Crystal	System	Method	Remark	Harmonic vibrational frequency [cm^-1]
hydroxylated α-cristobalite SiO2(101) (single silanols, 4.9 OH/nm²)	band of the Si-O stretch of OH bonded to Si (mixed with the bend of OH bonded to Si; motion of the slab's own bonds; the higher in wavenumber of 2 such; one mode per cell) at the reacting site before the step O-SiMe3* + ZrCp(NMe2)3 → O-Zr(C5H5)(NMe2)2* + SiMe3(NMe2) (earlier: SiMe3(NMe2) binds at O-H and loses NMe2 as HNMe2), 1.6 nm² cell	DFT (PBEsol)	such values missed their lab check in r2SCAN+rVV10	928